First-principles data

PBEsol on HSE06 geometries run on bixbyite In2O3 (Ia-3), interstitial O next to interstitial O, charge +1, spin 1/2, about C1 symmetry, nucleus: In with 6 O at 2.08 to 2.23 Å, 3.13 Å from the atom with the most spin finished: C_Q(¹¹⁵In) = 144 MHz, spin-up minus spin-down electron count in the atom's Voronoi cell = 0.002 electrons
r2SCAN ΔSCF on r2SCAN+rVV10 geometries run on gaseous (allyl)(cyclopentadienyl)palladium (PdCp(allyl)), C atom (bonded to H, 2 C and Pd; C-C 1.40 to 1.44 Å, C-Pd 2.41 Å; one of 5 alike), isolated molecular species (remark: its lab check passed, but lacked some of these elements) finished: C 1s binding energy (referenced to the vacuum level, calibrated to one measured line) = 289.67 eV, carbon 1s core-electron binding energy shift (ΔCEBE) from C bonded to 4 H in gaseous CH4 = -1.17 eV, C 1s initial-state shift vs. C bound to 4 H in CH4(g) = 0.62 eV, core-hole screening part of the C 1s CLS relative to C coordinated to 4 H in an isolated CH4 molecule = -1.79 eV